First-principles data

We ran DFT (LDA) on Y₂Pt₄PbGa in P3̄m1, no. 164 (remark: doubtful: it includes the strain energy of another functional's geometry) and found that its formation energy is -0.89 eV per atom.
We ran DFT (LDA) on a sheet of CdBr2 and found that its electron effective mass is 0.33 electron masses.
We ran DFT-r2SCAN on BaCoSn₃ in I4mm, no. 107 ([110]–[001] shear strain: +1.2%) and found that its density of states within about 0.2 eV of the Fermi level is 0.492 states/eV per atom, its energy relative to the unstrained cell is 0.346 meV/atom and its shear stress is 0.370 GPa.
When Na₂CdBr₄ in Cmmm, no. 65 (uniaxial strain ∥ [001]: -2.25%, transverse dimensions constant) is calculated with rSCAN, the onset of strong absorption (10 per μm) is 4.736 eV, the reflectance at 589 nm is 9.210 %, the refractive index at 589 nm is 1.871, the extinction coefficient at 589 nm is 0.000, the refractive index at 193 nm is 2.336 and the extinction coefficient at 193 nm is 0.439.
We ran DFT-PBEsol on LiGaSTe in Cc and found that its formation energy is -0.80 eV per atom.
We ran DFT-HSE06 on CaFe₃O₄ in Pm3̄m, no. 221 (120° magnetically ordered state) (remark: doubtful) and found that its calculated smallest direct gap is 2.808 eV.
We ran mBJ on MgCdZnHgTe4 in Pmm2 (+2% uniaxial strain along [010]) and found that its electron effective mass is 0.15 electron masses.
We ran DFT (LDA) on t-zirconia (remark: doubtful: it includes the strain energy of another functional's geometry) and found that its energy relative to the Pca21 structure is 4.01 meV/atom.
When AlGeSb in P3̄m1, no. 164 is calculated with MACE-MPA-0 (machine-learned potential), the volume is 28.3 Å³ per atom.
When cubic potassium manganese chloride (under 1 GPa pressure) is calculated with SCAN, the magnetic moment is 0.00 μB per atom.
When Mg₄ZnHgAs₄ in P3m1, no. 156 (-1.5% [0001] uniaxial strain) is calculated with TPSS, the volume is 21.0 Å³ per atom.
We ran optB88-vdW on SbAlF₆ in R3̄, no. 148 (remark: doubtful: it includes the strain energy of another functional's geometry) and found that its formation energy is -3.08 eV per atom.
We ran PET-OMat-S (machine-learned potential) on Rh₄IrPtAl₆ in P4/mmm, no. 123 and found that its lowest optical phonon at the zone centre (negative if imaginary) is 47.93 cm⁻¹.
When TaNb₄ in C2/m, no. 12 is calculated with DFT-HSE06, the density of states within about 0.2 eV of the Fermi level is 1.156 states/eV per atom.
We ran DFT-PBEsol on MnHgF2 in C2/m and found that its mean distance from the F site to its 3 nearest neighbours is 2.133 Å.
We ran DFT-r2SCAN on Mg₂NiGaO₆ in R3, no. 146 (+0.5% equibiaxial strain in (0001)) and found that its strain normal to the (0001) plane is -0.486 %.